Calculated properties

Within MACE-MPA-0 (machine-learned potential), Hf2Ni3Si4 in Cmce (+3% biaxial strain in the (001) plane, other dimensions held) is found to have an energy relative to the unstrained cell of 26.94 meV/atom and a mean in-plane stress, positive in tension of 9.812 GPa. orthorhombic ordered Ge0.5Si0.5O2 in Cmmm (+1.6% strain along [100], no Poisson relaxation) was studied in PET-OMAD-S (machine-learned potential), where its energy relative to the unstrained cell equals 3.695 meV/atom and its uniaxial stress, positive in tension equals 8.343 GPa. rhombohedral Pt3NiAl4 in R3 (-1% strain applied along the [1-100] axis) was studied in DFT-PBEsol, where its energy relative to the unstrained cell equals 0.943 meV/atom and its uniaxial stress, positive in tension equals -2.170 GPa. Within rSCAN, orthorhombic ordered SnS1.5Te0.5 in Ima2 (shear strain of +4.5% between the [100] and [001] directions) is found to have an energy relative to the unstrained cell of 2.915 meV/atom and a shear stress of 0.795 GPa. monoclinic Hf2Nb2Mo2C5 in Cm ((001) plane strained biaxially by -0.8%) was studied in PET-MAD-S 1.6 (machine-learned potential), where its energy relative to the unstrained cell equals 2.063 meV/atom and its mean in-plane stress, positive in tension equals -3.371 GPa. monoclinic TiSi2O6 in C2 ((001) plane strained biaxially by +1.5%) was studied in MACE-MPA-0+D3(BJ) (machine-learned potential), where its energy relative to the unstrained cell equals 1.410 meV/atom and its mean in-plane stress, positive in tension equals 1.022 GPa. Within PET-OMAD-S+D3(BJ) (machine-learned potential), trigonal ZrPCl in P3m1 ((0001) plane strained biaxially by -2.4%) is found to have an energy relative to the unstrained cell of 10.21 meV/atom and a mean in-plane stress, positive in tension of -3.218 GPa. BaSrTi2O6 in Fm-3m (-0.75% uniaxial strain along [111]) was studied in PET-OMat-S (machine-learned potential), where its energy relative to the unstrained cell equals 0.613 meV/atom and its uniaxial stress, positive in tension equals -2.086 GPa. rhombohedral LiAsF6 in R-3 (-3% strain applied along the [11-20] axis) was studied in DFT-PBEsol, where its energy relative to the unstrained cell equals 1.232 meV/atom and its uniaxial stress, positive in tension equals -0.933 GPa. Within DFT-PBE, trigonal ordered Sn0.375Ge0.625 in P3m1 ((0001) plane strained biaxially by +0.5%) is found to have an energy relative to the unstrained cell of 0.497 meV/atom and a mean in-plane stress, positive in tension of 0.550 GPa. NaYPd10 in P6/mmm (+1.6% uniaxial strain along [0001], other dimensions held) was studied in SevenNet-l3i5 (machine-learned potential), where its energy relative to the unstrained cell equals 3.458 meV/atom and its uniaxial stress, positive in tension equals 3.694 GPa. tetragonal ordered HgSe0.8Te0.2 in I-4m2 (-2% strain applied along the [001] axis) was studied in MACE-MPA-0 (machine-learned potential), where its energy relative to the unstrained cell equals 0.716 meV/atom and its uniaxial stress, positive in tension equals -0.343 GPa. Within DFT-PBEsol, orthorhombic Ti2TaRu3 in Cmmm (shear strain of +1.5% between the [001] and [100] directions) is found to have an energy relative to the unstrained cell of 1.004 meV/atom and a shear stress of 1.472 GPa. zinc-blende AlP in F-43m ((001) plane strained biaxially by +2.25%) was studied in PET-OMAD-S (machine-learned potential), where its energy relative to the unstrained cell equals 7.239 meV/atom and its mean in-plane stress, positive in tension equals 2.491 GPa. monoclinic Ti5Mo2C3N4 in Cm ((001) plane strained biaxially by -3%) was studied in MACE-MPA-0 (machine-learned potential), where its energy relative to the unstrained cell equals 37.68 meV/atom and its mean in-plane stress, positive in tension equals -21.37 GPa. Na2HgI4 in I-4 (-1% biaxial strain in the (001) plane) was studied in PET-OMat-S (machine-learned potential), where its energy relative to the unstrained cell equals 0.232 meV/atom and its mean in-plane stress, positive in tension equals -0.082 GPa. monoclinic GeSi2 in C2/c ((001) plane strained biaxially by -3.6%) was studied in DFT-PBE (remark: doubtful), where its energy relative to the unstrained cell equals 37.26 meV/atom. Within DFT-PBEsol, trigonal MgCd2PAs in P3m1 (+3.6% strain applied along the [11-20] axis) is found to have an energy relative to the unstrained cell of 4.463 meV/atom and a uniaxial stress, positive in tension of 1.871 GPa. monoclinic ordered SnSe1.25S0.75 in Cm (+4.5% strain applied along the [001] axis) was studied in MACE-MPA-0+D3(BJ) (machine-learned potential), where its energy relative to the unstrained cell equals 3.706 meV/atom and its uniaxial stress, positive in tension equals 1.066 GPa. monoclinic TiSiO4 in C2 ((100) plane strained biaxially by +1.5%) was studied in MACE-MPA-0 (machine-learned potential), where its energy relative to the unstrained cell equals 3.297 meV/atom and its mean in-plane stress, positive in tension equals -0.371 GPa. Within PET-OMAD-S (machine-learned potential), NaLi5P2 in P3m1 (+2% biaxial strain in the (0001) plane) is found to have an energy relative to the unstrained cell of 3.523 meV/atom and a mean in-plane stress, positive in tension of 1.724 GPa. Within DFT-PBEsol, Sn3SiO8 in P2 (+1% uniaxial strain along [100]) is found to have an energy relative to the unstrained cell of 0.571 meV/atom and a uniaxial stress, positive in tension of 1.876 GPa. A 2D slab of Ga4N3Cl3 (uniaxially strained by -2% along a shortest lattice vector) was studied in PET-OMat-S+D3(BJ) (machine-learned potential), where its energy relative to the unstrained cell equals 4.254 meV/atom and its uniaxial stress, positive in tension equals -2.586 N/m. GeSi5N8 in R-3m (-1.5% biaxial strain in the (0001) plane) was studied in PET-OMat-S+D3(BJ) (machine-learned potential), where its energy relative to the unstrained cell equals 9.839 meV/atom and its mean in-plane stress, positive in tension equals -12.73 GPa. Within DFT (LDA), zinc-blende InP in F-43m ((001) biaxial strain, ε∥ = +2%, ε⊥ = 0) is found to have an energy relative to the unstrained cell of 9.282 meV/atom and a mean in-plane stress, positive in tension of 2.859 GPa. monoclinic ordered WS1.25Se0.75 in Pm ((001) plane strained biaxially by -1%) was studied in PET-OMAD-S+D3(BJ) (machine-learned potential), where its energy relative to the unstrained cell equals 3.298 meV/atom and its mean in-plane stress, positive in tension equals -3.079 GPa. Within PET-OMat-S (machine-learned potential), monoclinic ordered NiGe0.5Si0.5 in P2_1 ((001) plane strained biaxially by -2.4%) is found to have an energy relative to the unstrained cell of 3.459 meV/atom and a mean in-plane stress, positive in tension of -1.538 GPa. trigonal Cd2HgS3 in P3m1 ((0001) plane strained biaxially by -1%) was studied in Stillinger-Weber (force field), where its energy relative to the unstrained cell equals 2.093 meV/atom and its mean in-plane stress, positive in tension equals -1.352 GPa. cubic perovskite SrTiO3 (+1.6% strain applied along the [110] axis) was studied in DFT (LDA), where its energy relative to the unstrained cell equals 2.838 meV/atom and its uniaxial stress, positive in tension equals 4.972 GPa. Within MACE-MPA-0 (machine-learned potential), trigonal Li2MnF6 in P-3m1 ((0001) plane strained biaxially by +1%) is found to have an energy relative to the unstrained cell of 0.717 meV/atom and a mean in-plane stress, positive in tension of 1.036 GPa. hexagonal Lu3NiGa5 in P-62m (+0.5% strain applied along the [0001] axis) was studied in MACE-MPA-0 (machine-learned potential), where its energy relative to the unstrained cell equals 0.173 meV/atom and its uniaxial stress, positive in tension equals 0.596 GPa. In2PAs in I-42d (+1% uniaxial strain along [001]) was studied in DFT (LDA), where its energy relative to the unstrained cell equals 0.447 meV/atom and its uniaxial stress, positive in tension equals 0.547 GPa.